DFT results

A Mo interstitial defect in zinc blende gallium monoarsenide (charge 0, atom: As with 4 Ga at 2.44 to 2.51 Å and 1 Mo at 2.86 Å, 2.9 Å from the defect) was studied in HSE06 ΔSCF on r2SCAN geometries (remark: such values missed their lab check; one k-point can split like atoms by about 0.3 eV), where its core-level As 3d binding-energy shift (relative to the perfect crystal) equals -0.09 eV.